First-principles data

- Co10Rh3Ir3 in C2: DFT-PBEsol net magnetization 0.9 μB per atom
- zircon-type VDyO4: v2-sregTM net magnetization 0.8 μB per atom
- Zn2EuSiGe in Cmcm: mBEEF net magnetization 1.4 μB per atom
- WCo8 in I4/mmm, (001) surface, 3.5 Å film: DFT-r2SCAN net magnetization 1.4 μB per atom
- VPt2SSe5 in Cm: MVS net magnetization 0.1 μB per atom
- FeCo3B4 in Cmc21: OFR2 net magnetization 0.1 μB per atom
- Ni2NdSb2 in P4/nmm: HSEsol net magnetization 0.8 μB per atom
- InCrSe3 in Cmc2_1: MS-B86bl net magnetization 0.6 μB per atom
- Zn4Cr, thin (110)-oriented layer, around 13 Å thick, {210} surface in the parent cubic setting: DFT-PBEsol net magnetization 0.7 μB per atom
- CrPS4 in C2/m, 2D slab, layer number N = 1: r2SCAN+rVV10 net magnetization 0.5 μB per atom
- CoGe in Pnma, (100) surface, 5.4 Å film: BEEF-vdW net magnetization 0.6 μB per atom
- AlCu3Ti2(10-10) slab in P6_3/mmc, 8.5 Å slab: DFT-r2SCAN net magnetization 0.5 μB per atom
- AlNiPt2Co2, thin (110)-oriented layer, roughly 8 Å in thickness, outermost Al sites occupied by Ti: DFT-r2SCAN net magnetization 0.7 μB per atom
- Ba, (0001) film, about 14 Å thick, with Eu for the outermost Ba: DFT-PBEsol net magnetization 3.7 μB per atom
- Co2Ir3W, thin (110)-oriented layer, ≈8-Å-thick layer with the outermost Co substituted by Ru, indices in the ordered crystal's lattice basis: DFT-r2SCAN net magnetization 0.5 μB per atom
- RhNiCu2 in I-4m2, (100) surface, 7.3 Å film: DFT-PBEsol net magnetization 0.3 μB per atom